First-principles data

We ran DFT (PBEsol) on a neutral Ge vacancy in GeSnO4 (space group Cmmm) (24-atom cell, from the pure elements) and found that its formation energy is 11.79 eV.